SevenNet-0 (machine-learned potential) run on LuYIn4Ga2 [Pmm2], +2% biaxial strain in the (001) plane finished: E_strain = 1.720 meV/atom, average in-plane stress (tensile positive) = 0.620 GPa
PET-OMAD-S (machine-learned potential) run on rhombohedral CdHgS₂ [R3m], -1.2% (0001) biaxial strain finished: E_strain = 2.210 meV/atom, average in-plane stress (tensile positive) = -1.157 GPa
DFT-r2SCAN run on Sn3SiGe4 [P3m1], -1.5% biaxial strain in the (11-20) plane (remark: doubtful) finished: E_strain = 3.653 meV/atom
DFT-PBEsol run on tetragonal Ba₂ZrTiO₆ [P4/mmm], uniaxial ε_[001] = -1.5%, ε⊥ = 0 finished: E_strain = 3.419 meV/atom, σ_uniaxial (tensile > 0) = -5.259 GPa
PET-MAD-S 1.6+D3(BJ) (machine-learned potential) run on rhombohedral GaAlO₃ [R-3], +0.8% (0001) biaxial strain finished: E_strain = 1.876 meV/atom, average in-plane stress (tensile positive) = 4.132 GPa
DFT (LDA) run on hexagonal NaMgP [P6₃mc], +2.25% (0001) biaxial strain finished: E_strain = 8.855 meV/atom, average in-plane stress (tensile positive) = 2.724 GPa
SevenNet-l3i5 (machine-learned potential) run on rhombohedral AgCrTe₂ [R3m], +2% (0001) biaxial strain finished: E_strain = 4.461 meV/atom, average in-plane stress (tensile positive) = 1.361 GPa
rigid-ion Morse (force field) run on beta-Li₂TiO₃ [C2/c], -1% (100) biaxial strain finished: E_strain = 1.121 meV/atom, average in-plane stress (tensile positive) = -2.041 GPa